Calculated properties

Formula, Space group, System, Theory, Result
Zr3SnSi4S2O14, Pm, -, DFT (LDA), hole eff. mass (directional harmonic avg.) 1.366 m0; mixing energy relative to Zr2Si2SO7 and Sn2Si2SO7 in the Cm structure -13.39 meV per atom
Ag2O, -, "(111) film, about 8 Å thick, with S for the outermost O", revPBE, EA 4.46 eV